ScTiOsO6 in P321, trigonal was studied in r2SCAN+U, where its energy gain ΔE of the spin-spiral (SS) state vs. the lowest collinear state equals 0.0 meV per magnetic atom, its share of the cost of twisting the spins removed by exchange frustration equals 15 %, its canting angle from collinear alignment of the spin spiral's closest spins that rotate relative to each other equals 0.00 degrees and its spin-spiral rotation angle per unit length equals 0 ° per nm.
Fe2WO6 in R3m, rhombohedral was studied in r2SCAN+U, where its total magnetic moment per atom equals 0.00 μ_B/atom.